First-principles data

r2SCAN+rVV10 gives the band of the O-H stretch of weakly hydrogen-bonded OH bonded to Si (the lower in wavenumber of 2 such; 2 modes per cell) at the reacting site before the step Ru(chd)(CO)3 → Ru(chd)(CO)2* + CO (chd = 1,3-cyclohexadiene) on OH-terminated α-cristobalite SiO2(101) with 4.9 single Si-OH groups per nm² (1.6 nm² surface cell) (remark: not checked against measurements) an infrared band strength per cell for out-of-plane polarisation of 34 km/mol.

rev-vdW-DF2 predicts that the band of the umbrella of GeH3 bonded to Si (2 modes per cell) at the reacting site after the step Ge2H6(g) → GeH3* + GeH3* (at an adatom and the nearest rest atom (bare Si and bare Si)) on clean Si(111)-(2×2) adatom surface (1.5 nm² surface cell) (remark: not checked against measurements; the product may have lower forms) has an infrared band strength per cell for out-of-plane polarisation of 200 km/mol.